First-principles data

Compound, Space group, System, Theory, Result
HfZrO4 (HZO), "P2_1/m, No. 11", "+1.6% (001) biaxial strain, out-of-plane dimension fixed", PET-OMat-S+D3(BJ) (machine-learned potential), strain energy 6.637 meV/atom; average in-plane stress (tensile positive) 5.692 GPa
MgSe2Zn, "P3m1, No. 156", -, HSE06@PBE, calculated bandgap energy 2.5 eV